Simulation summary

Crystal & Symmetry & Method & Remark & ΔH$_f$ [eV atom⁻¹] \\
\hline
Sr2Se3 & P-1 & optB88-vdW & - & -1.67 \\
Pr2Ti2O5S2 & I4/mmm & DFT-r2SCAN & doubtful: it includes the strain energy of another functional's geometry & -3.25 \\